{"formula": "cubic tantalum metal", "sg": "No. 229", "case": "Sb_Ta at the 71° mixed 1/2⟨111⟩ dislocation, b = 1/2⟨111⟩, line direction ⟨111⟩, slip plane (110), defect spacing of 8.5 Å along the line", "xc": "PBEsol", "nearest-neighbor distance of Sb at the dislocation core [Å]": 2.67, "Löwdin atomic charge of Sb at the dislocation core [e]": 0.12, "distance of the lowest-energy site from the dislocation core centre [Å]": 1.4, "excess Voronoi volume of its most stable site in the clean dislocation core [%]": -4.4}
{"formula": "cubic elemental silver", "sg": "No. 225", "case": "antimony replacing silver at the pure edge (1/2)⟨110⟩ dislocation, b = 1/2⟨110⟩, line direction ⟨112⟩, slip plane (111), defect spacing of 9.9 Å along the line", "xc": "PBEsol", "nearest-neighbor distance of Sb at the dislocation core [Å]": 2.84, "Löwdin atomic charge of Sb at the dislocation core [e]": -0.72, "distance of the lowest-energy site from the dislocation core centre [Å]": 4.8, "excess Voronoi volume of its most stable site in the clean dislocation core [%]": 5.6}